SnAu8Sb6 (space group P-1, triclinic) | r2SCAN meta-GGA | average atomic basin volume of gold from Bader analysis: 24.0 Å^3 | average atomic basin volume of tin from Bader analysis: 19.7 Å^3 | average atomic basin volume of antimony from Bader analysis: 25.6 Å^3
C14H18BrNO3S (space group P-1) | r2SCAN+rVV10 | average atomic basin volume of carbon from Bader analysis: 9.2 Å^3 | average atomic basin volume of hydrogen from Bader analysis: 6.5 Å^3 | average atomic basin volume of oxygen from Bader analysis: 16.8 Å^3 | average atomic basin volume of nitrogen from Bader analysis: 10.8 Å^3 | average atomic basin volume of sulfur from Bader analysis: 6.0 Å^3 | average atomic basin volume of bromine from Bader analysis: 34.5 Å^3
AlAgCa (space group Imma, orthorhombic) | r2SCAN meta-GGA | average atomic basin volume of calcium from Bader analysis: 14.6 Å^3 | average atomic basin volume of silver from Bader analysis: 27.4 Å^3 | average atomic basin volume of aluminum from Bader analysis: 21.4 Å^3
WMoTe3Se (space group P-6m2) | r2SCAN+rVV10 | average atomic basin volume of tungsten from Bader analysis: 16.5 Å^3 | average atomic basin volume of molybdenum from Bader analysis: 15.3 Å^3 | average atomic basin volume of tellurium from Bader analysis: 29.4 Å^3 | average atomic basin volume of selenium from Bader analysis: 26.0 Å^3
C14H14O4 (space group P21, monoclinic) | r2SCAN+rVV10 | average atomic basin volume of carbon from Bader analysis: 8.8 Å^3 | average atomic basin volume of hydrogen from Bader analysis: 6.3 Å^3 | average atomic basin volume of oxygen from Bader analysis: 15.8 Å^3
Nb2AuTe4 (space group P3m1, trigonal) | r2SCAN+rVV10 | average atomic basin volume of gold from Bader analysis: 25.4 Å^3 | average atomic basin volume of niobium from Bader analysis: 16.2 Å^3 | average atomic basin volume of tellurium from Bader analysis: 30.9 Å^3
SrRh4Sb2 (space group P42/mnm) | r2SCAN meta-GGA | average atomic basin volume of strontium from Bader analysis: 17.6 Å^3 | average atomic basin volume of rhodium from Bader analysis: 18.3 Å^3 | average atomic basin volume of antimony from Bader analysis: 21.0 Å^3
C14H10O6U (space group C2/m, monoclinic) | r2SCAN+rVV10 | average atomic basin volume of uranium from Bader analysis: 15.4 Å^3 | average atomic basin volume of hydrogen from Bader analysis: 6.0 Å^3 | average atomic basin volume of carbon from Bader analysis: 9.8 Å^3 | average atomic basin volume of oxygen from Bader analysis: 17.2 Å^3
Al4Ir2RhCa (space group R-3m, rhombohedral) | r2SCAN meta-GGA | average atomic basin volume of calcium from Bader analysis: 14.3 Å^3 | average atomic basin volume of rhodium from Bader analysis: 20.2 Å^3 | average atomic basin volume of iridium from Bader analysis: 34.1 Å^3 | average atomic basin volume of aluminum from Bader analysis: 7.7 Å^3
ZrPO4 (space group Cm, monoclinic) | r2SCAN meta-GGA | average atomic basin volume of zirconium from Bader analysis: 10.3 Å^3 | average atomic basin volume of phosphorus from Bader analysis: 8.5 Å^3 | average atomic basin volume of oxygen from Bader analysis: 15.5 Å^3
RhHgTlF6 (space group P312, trigonal) | r2SCAN meta-GGA | average atomic basin volume of thallium from Bader analysis: 31.8 Å^3 | average atomic basin volume of mercury from Bader analysis: 20.2 Å^3 | average atomic basin volume of rhodium from Bader analysis: 12.0 Å^3 | average atomic basin volume of fluorine from Bader analysis: 15.7 Å^3
Zn2Ga (space group I4/mmm) | r2SCAN meta-GGA | average atomic basin volume of zinc from Bader analysis: 15.3 Å^3 | average atomic basin volume of gallium from Bader analysis: 17.4 Å^3